Simulation summary

Task: estimate the HSEsol result for the (100) face of Nb7Ti (I4/mmm) (4.6 Å thick layer) (remark: doubtful: it includes the strain energy of another functional's geometry).
Answer: surface energy 2.4 J/m²

Task: estimate the HSE result for the (010) face of HgCu2SiSeTe3 (Cm) (8.5 Å thick layer) (remark: doubtful: the cells may differ in a second way, such as a distortion that only some of them made, so their differences needn't come from the stated change).
Answer: surface energy 0.4 J/m²

Q: What does r²SCAN give for the (11-20) surface of YIr2O6 (P-31m) (7.8 Å film) (remark: not the ground state)?
A: The surface energy is 1.6 J/m².

Task: estimate the MACE-MPA-0 (machine-learned potential) result for the (111) face of MnCs2Br6 (Fm-3m) (12.2 Å thick layer).
Answer: surface energy 0.1 J/m²

Q: What does HSEsol give for the (110) face of CuPt5 (C2/m) (8.0 Å thick layer) (remark: doubtful: it includes the strain energy of another functional's geometry)?
A: The surface energy is 2.2 J/m².

Q: What does HISS give for the (11-20) face of YSeF (P63/mmc) (3.9 Å thick layer) (remark: doubtful: it includes the strain energy of another functional's geometry)?
A: The surface energy is 0.3 J/m².

Task: estimate the r²SCAN result for the (11-20) surface of NaLi4NBr2 (R-3m) (3.8 Å film).
Answer: surface energy 0.3 J/m²

Q: What does r²SCAN give for the (110) face of CuTiHf (P4/nmm) (10.8 Å thick layer)?
A: The surface energy is 2.1 J/m².

Q: What does GGA-PBEsol give for the (010) face of Mg6S5Se (C2/m) (5.5 Å thick layer)?
A: The surface energy is 1.2 J/m².

Q: What does GGA-PBEsol give for the (110) face of FeMnAs (F-43m) (7.7 Å thick layer) (remark: doubtful)?
A: The surface energy is 1.9 J/m².

Task: estimate the r²SCAN result for the (101) face of InRu4Hf5 (P4/mmm) (9.4 Å thick layer).
Answer: surface energy 2.5 J/m²

Task: estimate the GGA-PBEsol result for the (10-10) surface of IrCo (P-3m1) (9.2 Å film).
Answer: surface energy 2.7 J/m²

Task: estimate the GGA-PBEsol result for the (100) surface of La2NTe (P4/nmm) (9.4 Å film).
Answer: surface energy 0.7 J/m²

Task: estimate the HSE result for the (100) face of IrLaGeN (P4/nmm) (8.1 Å thick layer) (remark: doubtful: it includes the strain energy of another functional's geometry).
Answer: surface energy 1.3 J/m²

Q: What does WC give for the (10-11) face of Ag2PtMg6 (P-3m1) (14.7 Å thick layer) (remark: doubtful: it includes the strain energy of another functional's geometry)?
A: The surface energy is 1.1 J/m².

Task: estimate the GGA-PBEsol result for the (110) face of ZnCoTi2 (P4/mmm) (10.6 Å thick layer).
Answer: surface energy 2.0 J/m²